Calculated properties

formula & symmetry & method & result \\
\hline
CsBa2GeS4Cl & P21/c & r2SCAN+rVV10 & net magnetization 0.00 Bohr magnetons per atom \\
palladium trichloride & Immm, orthorhombic & DFT-HSE06 & computed electronic band gap 0.24 eV \\